Cl2O8Sr (Fddd, orthorhombic), species: Cl2 | r2SCAN+rVV10 | mean energy to give off all its Cl2: 2.30 eV per molecule | mass that it can give off as Cl2: 24.7 %